Relaxed structures from a DFT study of interstitial He at the C core of the Frank partial of vacancy type in SiC (P63mc)

They can include metastable forms and reference structures, such as a clean host or a free molecule. Learned potentials proposed many of the starting structures, and made any amorphous part.

The defect in the dipole's cell (C360HeSi360), relaxed in r2SCAN:
721
Lattice="15.9459 -19.0004 0.0069 16.0182 19.0004 0.1043 0 0 12.3107" pbc="T T T"
C 15.935 -9.073 0.032
Si 19.472 -8.436 0.049
Si 10.661 -5.57 0.022
C 21.251 -8.998 0.051
C 14.196 -6.487 0.054
C 19.481 -6.548 0.073
Si 15.983 -5.929 0.071
Si 21.236 -5.867 0.075
C 16.033 -4.059 0.108
C 21.254 -4.001 0.096
C 10.712 -3.707 0.07
Si 17.797 -3.438 0.112
Si 12.553 -3.333 0.106
C 8.99 2.865 0.115
Si 21.25 3.991 0.148
C 10.689 5.604 0.114
Si 7.116 5.745 0.063
C 16.012 5.93 0.124
C 21.276 5.852 0.107
Si 12.458 6.374 0.118
Si 17.771 6.571 0.116
C 7.125 7.653 0.062
C 12.467 8.252 0.096
C 17.767 8.463 0.091
Si 10.659 8.679 0.086
Si 15.991 9.078 0.091
C 10.662 10.561 0.064
C 17.88 -1.565 0.151
C 12.703 -1.508 0.184
Si 10.999 -0.854 0.221
Si 16.141 -0.935 0.162
Si 21.362 -0.914 0.152
C 16.131 0.93 0.194
Si 14.395 1.552 0.207
Si 19.543 1.551 0.224
C 14.297 3.411 0.162
C 19.495 3.422 0.158
Si 10.736 3.746 0.151
Si 16.035 4.057 0.154
C 11.054 0.933 0.281
C 21.28 0.915 0.306
Si 9.232 1.027 0.387
Si 6.331 0.255 1.201
C 4.476 -0.354 1.336
C 25.258 0.461 1.345
C 7.998 -3.304 1.421
C 2.616 -2.902 1.44
Si 4.44 -2.304 1.411
Si 0.783 0.324 1.421
C 16.779 -16.753 1.466
C 18.615 -14.2 1.517
C 13.231 -14.036 1.5
Si 15.03 -13.487 1.512
Si 20.404 -13.518 1.544
C 15.04 -11.569 1.542
C 9.73 -11.096 1.52
Si 13.285 -10.82 1.537
C 7.943 -8.384 1.504
Si 11.513 -8.144 1.542
C 6.163 -5.671 1.479
Si 7.97 -5.218 1.471
Si 24.23 -1.104 1.539
C 30.887 -0.306 1.535
Si 27.184 0.532 1.478
C 6.34 2.295 1.468
Si 2.661 2.878 1.465
C 20.399 -11.589 1.572
Si 18.606 -10.997 1.561
C 18.597 -9.097 1.581
C 13.264 -8.928 1.557
C 23.923 -8.75 1.6
Si 16.829 -8.457 1.578
Si 22.117 -8.308 1.595
C 16.844 -6.568 1.606
C 22.117 -6.439 1.611
C 11.518 -6.262 1.562
Si 18.61 -5.938 1.615
Si 13.339 -5.83 1.595
Si 23.865 -5.713 1.601
C 18.648 -4.065 1.644
C 13.399 -3.981 1.642
C 23.844 -3.893 1.598
Si 20.398 -3.405 1.643
Si 9.828 -3.002 1.602
Si 25.497 -2.978 1.592
C 29.106 -2.934 1.565
C 27.364 2.522 1.562
Si 29.185 3.027 1.574
Si 8.037 3.307 1.627
Si 23.878 3.802 1.578
C 8.028 5.217 1.615
C 23.933 5.648 1.589
Si 25.753 6.006 1.602
Si 9.776 6.095 1.645
Si 20.415 6.509 1.644
C 9.796 7.979 1.627
Si 7.981 8.372 1.604
C 15.123 8.422 1.634
C 20.416 8.391 1.622
Si 23.993 8.726 1.61
Si 13.328 8.94 1.631
Si 18.654 9.077 1.625
C 13.318 10.84 1.607
C 18.638 10.975 1.606
Si 11.509 11.296 1.601
Si 22.201 11.417 1.604
Si 16.855 11.633 1.603
C 11.494 13.212 1.588
C 16.836 13.555 1.582
Si 13.214 14.087 1.58
Si 18.632 14.173 1.575
Si 14.967 16.755 1.553
Si 15.185 -3.417 1.652
C 15.287 -1.553 1.698
C 20.495 -1.545 1.685
Si 13.562 -0.914 1.722
Si 18.736 -0.937 1.695
Si 16.963 1.562 1.733
C 11.682 3.323 1.704
C 16.898 3.439 1.696
C 22.094 3.36 1.691
Si 13.413 3.99 1.696
Si 18.643 4.056 1.692
C 13.373 5.841 1.662
C 18.642 5.932 1.659
Si 15.126 6.536 1.658
C 9.99 -1.161 1.771
C 13.574 0.928 1.755
C 18.7 0.927 1.753
Si 11.835 1.509 1.802
Si 22.169 1.515 1.884
C 8.762 -0.046 2.012
C 7.23 -0.536 2.582
Si 24.478 1.276 2.831
Si 7.117 -2.537 2.902
Si 3.559 0.305 2.913
C 14.038 -16.691 3.003
Si 15.87 -16.097 3.011
C 15.911 -14.172 3.045
Si 12.381 -13.296 3.044
Si 8.845 -7.847 3.044
C 8.83 -5.949 3.027
Si 5.299 -4.96 3.01
C 5.308 -3.018 2.964
C 1.712 -0.325 2.951
C 28.056 -0.269 3.039
C 3.583 2.237 2.995
Si 5.401 2.909 3.021
Si 17.711 -13.556 3.06
C 17.715 -11.637 3.092
C 12.382 -11.382 3.071
Si 15.941 -10.969 3.087
Si 21.263 -10.887 3.12
Si 10.636 -10.567 3.062
C 15.935 -9.073 3.11
C 21.251 -8.998 3.129
C 10.599 -8.675 3.074
Si 14.177 -8.365 3.103
Si 19.472 -8.436 3.127
Si 24.797 -8.043 3.14
C 14.196 -6.487 3.131
C 24.799 -6.172 3.138
Si 15.982 -5.929 3.148
Si 10.658 -5.567 3.101
Si 26.519 -5.271 3.134
Si 22.992 -3.318 3.136
C 26.492 -3.34 3.128
Si 28.155 -2.334 3.099
C 23.158 -1.421 3.111
Si 29.956 0.356 3.071
C 24.698 3.094 3.095
Si 26.543 3.327 3.111
C 5.38 4.871 3.076
C 26.6 5.249 3.136
Si 7.116 5.744 3.141
Si 23.074 6.331 3.14
C 7.126 7.652 3.14
C 23.076 8.205 3.147
C 10.662 10.561 3.142
C 21.3 10.845 3.143
C 15.972 10.981 3.147
Si 14.172 11.551 3.142
Si 19.533 11.583 3.142
C 14.144 13.493 3.122
C 19.517 13.501 3.119
Si 15.924 14.187 3.117
C 15.897 16.117 3.095
Si 17.72 16.75 3.083
C 19.481 -6.548 3.151
Si 21.236 -5.867 3.153
C 16.033 -4.059 3.185
C 21.254 -4.001 3.173
C 10.705 -3.699 3.155
Si 17.797 -3.438 3.19
Si 12.551 -3.335 3.187
C 17.879 -1.565 3.23
Si 16.139 -0.935 3.24
Si 21.362 -0.914 3.23
C 8.99 2.862 3.193
C 14.297 3.41 3.24
C 19.495 3.422 3.235
Si 10.735 3.745 3.23
Si 21.25 3.991 3.226
Si 16.035 4.056 3.231
C 10.688 5.603 3.192
C 16.011 5.93 3.201
C 21.276 5.852 3.185
Si 12.458 6.373 3.196
Si 17.771 6.571 3.194
C 12.467 8.252 3.174
C 17.768 8.463 3.169
Si 10.659 8.679 3.163
Si 21.32 8.956 3.157
Si 15.991 9.077 3.169
C 12.713 -1.511 3.265
Si 11.013 -0.866 3.314
C 16.13 0.93 3.272
Si 14.394 1.55 3.285
Si 19.543 1.551 3.302
He 8.797 -1.684 3.354
C 11.05 0.921 3.369
C 21.279 0.915 3.383
Si 9.228 1.02 3.463
Si 6.35 0.227 4.288
C 4.487 -0.36 4.419
C 25.258 0.461 4.423
C 16.779 -16.753 4.544
C 7.979 -3.354 4.512
C 2.617 -2.903 4.522
Si 4.443 -2.309 4.498
Si 0.784 0.324 4.5
Si 2.661 2.877 4.543
C 18.615 -14.201 4.595
C 13.231 -14.036 4.577
Si 15.03 -13.487 4.589
Si 20.404 -13.519 4.622
C 15.04 -11.569 4.62
C 20.399 -11.589 4.65
C 9.73 -11.097 4.598
Si 18.606 -10.997 4.638
Si 13.285 -10.821 4.615
C 13.265 -8.929 4.635
C 7.943 -8.386 4.582
Si 11.513 -8.146 4.619
C 11.519 -6.263 4.639
C 6.154 -5.683 4.556
Si 7.961 -5.236 4.556
C 29.106 -2.934 4.643
Si 24.23 -1.104 4.617
C 30.888 -0.306 4.613
Si 27.184 0.532 4.555
C 6.347 2.284 4.551
C 27.364 2.522 4.639
Si 14.967 16.754 4.631
C 18.597 -9.097 4.659
C 23.923 -8.75 4.677
Si 16.829 -8.457 4.656
Si 22.117 -8.308 4.673
C 16.844 -6.568 4.684
C 22.117 -6.439 4.688
Si 18.61 -5.938 4.693
Si 13.34 -5.831 4.673
Si 23.865 -5.713 4.678
C 18.648 -4.065 4.722
C 13.4 -3.982 4.721
C 23.844 -3.893 4.676
Si 15.186 -3.418 4.73
Si 20.398 -3.405 4.721
Si 9.824 -3.035 4.726
Si 25.497 -2.978 4.67
Si 29.185 3.027 4.651
Si 8.038 3.304 4.706
Si 23.878 3.802 4.655
C 8.028 5.215 4.693
C 23.932 5.648 4.667
C 13.373 5.84 4.74
C 18.642 5.932 4.737
Si 25.753 6.005 4.679
Si 9.776 6.095 4.722
Si 15.126 6.536 4.736
Si 20.415 6.509 4.722
C 9.796 7.979 4.705
Si 7.981 8.371 4.681
C 15.123 8.422 4.712
C 20.417 8.391 4.701
Si 23.993 8.725 4.688
Si 13.328 8.94 4.708
Si 18.654 9.076 4.704
C 13.318 10.84 4.685
C 18.638 10.974 4.685
Si 11.509 11.296 4.679
Si 22.196 11.411 4.682
Si 16.855 11.632 4.682
C 11.494 13.212 4.666
C 16.836 13.554 4.661
Si 13.214 14.087 4.658
Si 18.632 14.171 4.655
C 15.287 -1.554 4.779
C 20.495 -1.545 4.762
Si 13.562 -0.915 4.806
Si 18.736 -0.937 4.773
C 13.573 0.926 4.835
C 18.7 0.927 4.83
Si 16.963 1.562 4.81
C 11.682 3.321 4.782
C 16.898 3.438 4.774
C 22.093 3.36 4.769
Si 13.413 3.989 4.774
Si 18.643 4.056 4.769
C 9.999 -1.189 4.915
Si 11.833 1.507 4.886
Si 22.169 1.515 4.961
C 8.787 -0.082 5.12
C 7.291 -0.569 5.673
Si 24.478 1.276 5.909
C 5.337 -3.005 6.047
Si 7.176 -2.523 5.985
C 1.713 -0.325 6.029
Si 3.562 0.304 5.991
C 14.038 -16.691 6.08
Si 15.871 -16.097 6.089
C 15.911 -14.172 6.123
Si 17.711 -13.556 6.137
Si 12.381 -13.296 6.121
C 12.383 -11.383 6.149
Si 10.636 -10.568 6.14
Si 8.846 -7.852 6.123
C 8.833 -5.956 6.106
Si 5.307 -4.95 6.086
C 28.056 -0.269 6.116
Si 29.957 0.356 6.149
C 3.584 2.236 6.073
Si 5.403 2.907 6.099
C 17.715 -11.637 6.17
Si 15.941 -10.969 6.165
Si 21.263 -10.887 6.197
C 15.935 -9.074 6.187
C 21.251 -8.998 6.207
C 10.6 -8.677 6.152
Si 14.178 -8.366 6.181
Si 19.473 -8.436 6.204
Si 24.797 -8.043 6.218
C 14.197 -6.488 6.209
C 19.481 -6.548 6.228
C 24.799 -6.172 6.216
Si 15.983 -5.93 6.226
Si 21.236 -5.867 6.23
Si 10.663 -5.58 6.183
Si 26.519 -5.27 6.212
C 10.719 -3.719 6.244
Si 22.992 -3.318 6.214
C 26.492 -3.34 6.205
Si 28.155 -2.334 6.177
C 23.158 -1.421 6.188
C 24.698 3.094 6.173
Si 26.543 3.327 6.189
C 5.381 4.87 6.154
C 26.6 5.249 6.214
Si 7.116 5.744 6.218
Si 23.074 6.331 6.218
C 7.126 7.652 6.218
C 23.076 8.205 6.226
C 17.768 8.463 6.248
Si 10.659 8.679 6.241
Si 21.32 8.956 6.236
Si 15.991 9.078 6.247
C 10.662 10.561 6.22
C 21.301 10.845 6.224
C 15.972 10.981 6.225
Si 14.172 11.551 6.22
Si 19.535 11.586 6.22
C 14.144 13.493 6.2
C 19.523 13.506 6.198
Si 15.924 14.187 6.196
C 15.897 16.117 6.173
Si 17.721 16.75 6.162
C 16.034 -4.059 6.263
C 21.254 -4.001 6.251
Si 17.798 -3.438 6.268
Si 12.557 -3.338 6.268
C 17.88 -1.565 6.308
Si 16.141 -0.935 6.319
Si 21.362 -0.914 6.307
C 16.131 0.93 6.35
C 8.991 2.86 6.271
C 14.297 3.41 6.318
C 19.495 3.422 6.313
Si 10.736 3.744 6.308
Si 21.25 3.991 6.303
Si 16.035 4.057 6.309
C 10.689 5.603 6.27
C 16.011 5.93 6.279
C 21.276 5.852 6.263
Si 12.458 6.374 6.274
Si 17.771 6.571 6.272
C 12.467 8.252 6.251
C 12.709 -1.513 6.35
Si 11.005 -0.865 6.413
Si 14.395 1.551 6.364
Si 19.543 1.551 6.379
C 11.053 0.923 6.454
C 21.28 0.915 6.461
Si 9.23 1.019 6.547
Si 6.356 0.229 7.37
C 4.49 -0.358 7.496
C 25.257 0.461 7.501
C 16.779 -16.753 7.621
C 6.163 -5.673 7.633
Si 7.97 -5.224 7.624
C 8 -3.317 7.572
C 2.622 -2.901 7.599
Si 4.452 -2.306 7.573
Si 0.784 0.324 7.577
Si 27.184 0.532 7.633
C 6.348 2.285 7.629
Si 2.661 2.877 7.62
C 18.615 -14.201 7.672
C 13.231 -14.036 7.655
Si 15.03 -13.487 7.667
Si 20.404 -13.519 7.699
C 15.04 -11.569 7.698
C 20.4 -11.589 7.727
C 9.73 -11.097 7.675
Si 18.606 -10.997 7.716
Si 13.285 -10.822 7.693
C 18.597 -9.097 7.736
C 13.266 -8.93 7.713
Si 16.829 -8.457 7.734
C 7.943 -8.387 7.661
Si 11.514 -8.148 7.698
C 11.522 -6.268 7.72
Si 25.497 -2.978 7.747
C 29.106 -2.934 7.721
Si 24.23 -1.104 7.694
C 30.888 -0.306 7.69
C 27.364 2.522 7.717
Si 29.185 3.027 7.729
Si 23.878 3.802 7.733
C 23.932 5.648 7.745
C 11.494 13.212 7.744
C 16.837 13.556 7.738
Si 13.214 14.087 7.736
Si 18.635 14.174 7.732
Si 14.967 16.755 7.709
C 23.923 -8.75 7.755
Si 22.117 -8.308 7.751
C 16.845 -6.568 7.762
C 22.117 -6.439 7.766
Si 18.611 -5.938 7.771
Si 13.342 -5.833 7.752
Si 23.864 -5.713 7.756
C 18.649 -4.065 7.8
C 13.404 -3.984 7.801
C 23.844 -3.893 7.753
Si 15.188 -3.418 7.809
Si 20.399 -3.406 7.798
Si 9.82 -3.011 7.776
C 20.495 -1.545 7.84
Si 8.039 3.305 7.783
C 22.093 3.36 7.847
Si 18.644 4.056 7.847
C 8.028 5.216 7.77
C 13.373 5.842 7.818
C 18.642 5.932 7.814
Si 25.753 6.005 7.757
Si 9.776 6.096 7.799
Si 15.127 6.537 7.814
Si 20.415 6.509 7.8
C 9.796 7.979 7.782
Si 7.981 8.372 7.759
C 15.123 8.423 7.79
C 20.417 8.391 7.779
Si 23.993 8.724 7.767
Si 13.328 8.94 7.786
Si 18.654 9.077 7.782
C 13.318 10.84 7.763
C 18.639 10.976 7.763
Si 11.509 11.296 7.756
Si 22.201 11.416 7.759
Si 16.856 11.633 7.76
C 15.288 -1.554 7.858
Si 13.563 -0.915 7.885
Si 18.737 -0.937 7.851
C 13.576 0.928 7.913
C 18.701 0.927 7.908
Si 16.964 1.562 7.888
C 11.684 3.325 7.86
C 16.899 3.439 7.851
Si 13.414 3.991 7.852
C 9.958 -1.18 7.966
Si 11.837 1.512 7.965
Si 22.169 1.515 8.039
C 8.77 -0.068 8.196
C 7.284 -0.558 8.759
Si 24.478 1.276 8.987
C 5.344 -3.001 9.123
Si 7.18 -2.507 9.06
C 1.714 -0.324 9.106
Si 3.562 0.306 9.068
C 14.038 -16.691 9.158
Si 15.87 -16.097 9.166
C 15.911 -14.172 9.2
Si 17.71 -13.556 9.215
Si 12.381 -13.296 9.199
C 17.715 -11.637 9.247
C 12.382 -11.382 9.227
Si 15.941 -10.969 9.242
Si 10.636 -10.568 9.218
C 10.599 -8.677 9.23
Si 8.846 -7.847 9.199
C 8.833 -5.948 9.181
Si 5.311 -4.945 9.164
C 28.056 -0.269 9.194
Si 29.956 0.356 9.226
C 3.583 2.238 9.15
Si 5.402 2.908 9.176
C 5.381 4.871 9.231
Si 17.723 16.751 9.238
Si 21.263 -10.886 9.275
C 15.935 -9.074 9.265
C 21.251 -8.998 9.284
Si 14.178 -8.366 9.259
Si 19.473 -8.436 9.282
Si 24.797 -8.043 9.295
C 14.198 -6.488 9.288
C 19.481 -6.548 9.306
C 24.798 -6.172 9.294
Si 15.984 -5.93 9.304
Si 21.236 -5.867 9.308
Si 10.662 -5.571 9.256
Si 26.519 -5.27 9.289
C 16.035 -4.06 9.341
C 21.254 -4.001 9.329
C 10.713 -3.707 9.308
Si 17.798 -3.438 9.346
Si 12.553 -3.335 9.342
Si 22.992 -3.318 9.292
C 26.492 -3.34 9.283
Si 28.155 -2.334 9.255
C 23.158 -1.422 9.266
C 8.991 2.864 9.348
C 24.698 3.094 9.25
Si 26.543 3.327 9.267
C 26.6 5.249 9.291
C 10.688 5.606 9.347
Si 7.116 5.745 9.296
C 21.276 5.852 9.341
Si 23.074 6.331 9.296
Si 17.771 6.572 9.349
C 7.126 7.652 9.295
C 23.076 8.206 9.304
C 12.467 8.253 9.329
C 17.768 8.464 9.325
Si 10.659 8.679 9.318
Si 21.32 8.958 9.313
Si 15.991 9.078 9.324
C 10.661 10.561 9.297
C 21.302 10.849 9.301
C 15.972 10.981 9.302
Si 14.172 11.551 9.297
Si 19.536 11.588 9.298
C 14.144 13.493 9.278
C 19.526 13.508 9.275
Si 15.925 14.188 9.273
C 15.899 16.117 9.25
C 17.881 -1.565 9.385
C 12.698 -1.51 9.422
Si 16.142 -0.935 9.396
Si 21.362 -0.914 9.385
C 16.133 0.93 9.427
Si 14.398 1.552 9.44
C 14.298 3.411 9.395
C 19.495 3.422 9.391
Si 10.736 3.748 9.384
Si 21.25 3.991 9.381
Si 16.036 4.057 9.387
C 16.012 5.931 9.357
Si 12.458 6.375 9.351
Si 10.988 -0.867 9.472
C 11.049 0.921 9.525
C 21.28 0.915 9.539
Si 19.543 1.551 9.457
Si 9.227 1.025 9.626
Si 6.352 0.234 10.447
C 7.999 -3.312 10.647
Si 4.453 -2.303 10.649
C 4.488 -0.355 10.573
C 25.258 0.461 10.578
C 16.778 -16.752 10.698
C 18.615 -14.2 10.749
C 13.231 -14.036 10.733
Si 15.03 -13.487 10.744
C 7.944 -8.384 10.738
C 6.164 -5.671 10.711
Si 7.969 -5.22 10.701
C 2.624 -2.9 10.676
Si 0.782 0.325 10.653
Si 27.184 0.532 10.71
C 6.347 2.288 10.706
Si 2.66 2.879 10.697
Si 20.403 -13.517 10.776
C 15.04 -11.569 10.775
C 20.399 -11.588 10.804
C 9.73 -11.096 10.753
Si 18.606 -10.996 10.793
Si 13.285 -10.821 10.77
C 18.597 -9.097 10.814
C 13.265 -8.929 10.79
C 23.923 -8.749 10.833
Si 16.829 -8.457 10.811
Si 22.117 -8.308 10.828
Si 11.513 -8.146 10.775
C 16.845 -6.568 10.84
C 22.117 -6.439 10.844
C 11.52 -6.264 10.795
Si 18.611 -5.938 10.849
Si 13.341 -5.831 10.828
Si 23.864 -5.713 10.834
C 23.844 -3.892 10.831
Si 9.819 -3.007 10.847
Si 25.497 -2.978 10.825
C 29.106 -2.934 10.798
Si 24.23 -1.104 10.772
C 30.887 -0.306 10.767
C 27.364 2.522 10.795
Si 29.185 3.027 10.806
Si 23.878 3.802 10.811
C 8.028 5.217 10.848
C 23.933 5.648 10.823
Si 25.753 6.006 10.835
Si 7.981 8.372 10.837
Si 23.993 8.726 10.844
C 13.317 10.84 10.84
C 18.64 10.977 10.84
Si 11.509 11.296 10.834
Si 22.201 11.418 10.837
Si 16.856 11.634 10.837
C 11.494 13.212 10.821
C 16.838 13.556 10.815
Si 13.214 14.087 10.813
Si 18.636 14.175 10.809
Si 14.966 16.755 10.785
C 18.649 -4.065 10.878
C 13.402 -3.982 10.875
Si 15.187 -3.417 10.885
Si 20.399 -3.405 10.876
C 15.286 -1.553 10.931
C 20.496 -1.545 10.918
Si 18.738 -0.937 10.929
Si 8.038 3.307 10.86
C 11.684 3.327 10.934
C 16.899 3.439 10.929
C 22.094 3.36 10.924
Si 13.414 3.992 10.928
Si 18.644 4.056 10.925
C 13.374 5.843 10.895
C 18.642 5.932 10.892
Si 9.776 6.096 10.878
Si 15.127 6.537 10.891
Si 20.415 6.51 10.877
C 9.796 7.98 10.86
C 15.123 8.423 10.867
C 20.417 8.392 10.856
Si 13.328 8.94 10.864
Si 18.654 9.078 10.859
C 9.955 -1.176 11.034
Si 13.561 -0.913 10.956
C 13.576 0.929 10.987
C 18.701 0.927 10.986
Si 11.838 1.515 11.034
Si 16.964 1.563 10.966
Si 22.169 1.515 11.117
C 8.767 -0.064 11.271
C 7.28 -0.552 11.834
Si 7.178 -2.501 12.137
Si 3.555 0.307 12.143
Si 24.478 1.276 12.064
C 14.038 -16.691 12.236
Si 15.87 -16.097 12.244
Si 5.31 -4.944 12.242
C 5.342 -2.999 12.201
C 1.709 -0.324 12.182
C 3.581 2.239 12.227
C 15.911 -14.172 12.278
Si 17.711 -13.556 12.293
Si 12.381 -13.295 12.277
C 17.715 -11.637 12.325
C 12.382 -11.382 12.305
Si 15.941 -10.969 12.32
Si 10.636 -10.566 12.295
C 10.599 -8.674 12.307
Si 14.178 -8.365 12.336
Si 8.845 -7.845 12.277
C 8.831 -5.944 12.259
Si 28.155 -2.334 12.332
C 23.158 -1.421 12.344
C 28.056 -0.269 12.272
Si 29.956 0.356 12.304
Si 5.399 2.915 12.251
C 24.698 3.094 12.328
Si 26.543 3.327 12.344
C 5.379 4.875 12.307
Si 15.924 14.188 12.35
C 15.896 16.117 12.327
Si 17.719 16.751 12.314
Si 21.263 -10.886 12.353
Si 24.797 -8.043 12.373
C 24.798 -6.172 12.371
Si 26.519 -5.27 12.367
Si 22.992 -3.318 12.37
C 26.492 -3.34 12.361
C 26.6 5.249 12.369
Si 23.074 6.331 12.373
C 23.076 8.206 12.381
Si 21.32 8.958 12.39
C 21.302 10.849 12.378
C 15.972 10.981 12.38
Si 14.172 11.551 12.375
Si 19.536 11.587 12.375
C 14.144 13.493 12.355
C 19.526 13.508 12.353
